First-principles data

AlHf6N4 (space group P63/mmc) was studied in r2SCAN meta-GGA, where its density equals 12.37 g/cm³, its energy above competing phases equals 20 meV/atom, its cohesive energy equals 7.04 eV/atom and its states at Fermi level equals 0.16 per eV per atom.

Cs2WO2Cl4 (space group Imm2) was studied in r2SCAN meta-GGA, where its density equals 3.98 g/cm³, its energy above competing phases equals -15 meV/atom and its cohesive energy equals 4.25 eV/atom.

MgW4O12 (space group P1) was studied in r2SCAN+U, where its density equals 7.63 g/cm³ and its energy above competing phases equals 79 meV/atom.

Fe2Co3NiGaSi (space group R3m) was studied in r2SCAN meta-GGA, where its density equals 8.13 g/cm³, its energy above competing phases equals 43 meV/atom, its cohesive energy equals 4.78 eV/atom and its states at Fermi level equals 0.66 per eV per atom.

Within r2SCAN+rVV10, tantalum diantimonide (TaSb2) (space group C2/m) is found to have a density of 10.46 g/cm³, an energy above competing phases of -69 meV/atom, a cohesive energy of 4.85 eV/atom and a states at Fermi level of 0.11 per eV per atom.

Within r2SCAN meta-GGA, LiFe2Ru6Al3 (space group Immm) is found to have a density of 8.60 g/cm³, an energy above competing phases of 94 meV/atom, a cohesive energy of 5.24 eV/atom and a states at Fermi level of 0.83 per eV per atom.

ScHS (space group P2_13) was studied in r2SCAN meta-GGA, where its density equals 2.97 g/cm³, its energy above competing phases equals 113 meV/atom and its cohesive energy equals 4.56 eV/atom.

Within r2SCAN+rVV10, YBi2O4Cl (space group P4/mmm) is found to have a density of 7.66 g/cm³, an energy above competing phases of -85 meV/atom and a cohesive energy of 5.07 eV/atom.

Within r2SCAN meta-GGA, Zr2OsPtSb2 (space group P-4m2) is found to have a density of 10.48 g/cm³, an energy above competing phases of -139 meV/atom and a cohesive energy of 5.98 eV/atom.

KCdBSe3 (space group Cc) was studied in r2SCAN+rVV10, where its density equals 4.27 g/cm³, its energy above competing phases equals 61 meV/atom and its cohesive energy equals 3.45 eV/atom.

Within r2SCAN meta-GGA, AgScSi2O6 (space group C2/c) is found to have a density of 4.33 g/cm³, an energy above competing phases of 6 meV/atom and a cohesive energy of 6.14 eV/atom.

As measured, GeS (amorphous) has a density of 3.31 g/cm³. germanium(II) sulfide (GeS) (space group Cmcm) was studied in r2SCAN+D4, where its density equals 3.54 g/cm³ and its energy above competing phases equals 32 meV/atom.